DFT results

MgZr2Pt2 (space group P4/mbm), neutral Zr vacancy, 30-atom cell by r2SCAN+SOC → average DOS within approximately ±0.4 eV of the Fermi level 0.660 states/eV per atom